First-principles data

Formula & Symmetry & Functional & Density of electronic states g(E) within roughly 0.2 eV on either side of the Fermi level [states/eV per atom] \\
\hline
Mo4Re & I4/m & DFT (LDA) & 0.853 \\